{"formula": "hcp Al", "sg": "P63/mmc", "case": "+2.4% shear deformation between [1-100] and [0001]", "xc": "LDA", "frequency of the lowest Γ-point optical mode (negative values denote imaginary frequencies) [cm⁻¹]": 151.7}
{"formula": "NiSe", "sg": "R-3m", "xc": "BEEF-vdW", "electronic DOS in a window of about ±0.2 eV centered on the Fermi energy [states/eV per atom]": 0.840, "mean Fermi speed [10⁵ m/s]": 3.678}
{"formula": "W2MoB2", "sg": "P4/mbm", "xc": "HSE06", "calculated band gap [eV]": 0.00}
{"formula": "TiRhSi", "sg": "P63/mmc", "xc": "PBEsol+SOC", "electronic DOS in a window of about ±0.2 eV centered on the Fermi energy [states/eV per atom]": 0.660}
{"formula": "AuNi2", "sg": "I4/mmm", "xc": "EAM (force field)", "V/N [Å³/atom]": 13.0}
{"formula": "ordered Y2Hf0.5Zr0.5N3", "sg": "C2/m", "case": "(001) biaxial strain, ε = -3.6%", "xc": "PET-MAD-S 1.6 (machine-learned potential)", "E(ε) − E(0) [meV per atom]": 45.33, "average in-plane stress (tensile positive) [GPa]": -15.53}
{"formula": "CsMgBeF5", "sg": "P1", "xc": "PET-MAD-S 1.6 (machine-learned potential)", "V/N [Å³/atom]": 18.0}
{"formula": "Ti3InN", "sg": "Pm-3m", "xc": "MS-B86bl", "V/N [Å³/atom]": 14.7}